Simulation summary

## MnFeAl2 in Pmm2
r²SCAN results
plasma frequency: 2.84 eV
root-mean-square Fermi velocity: 3.01 ×10⁵ m/s
ρλ: 19.6 ×10⁻¹⁶ Ω m²
plasma frequency along the direction where it is lowest: 2.08 eV
largest principal value of ωp: 3.75 eV
resistivity scaling figure of merit ρλ for the best axis: 11.4 ×10⁻¹⁶ Ω m²

## PS₂ in C2
r²SCAN+rVV10 results
elastic stiffness constant C46: -2.9 GPa